Task: estimate the r²SCAN result for a neutral vacant N site in Ca$_2$ZnN$_2$ (I4/mmm, #139) (N-rich limit).
Answer: defect formation enthalpy ΔH$_f$ 2.0 eV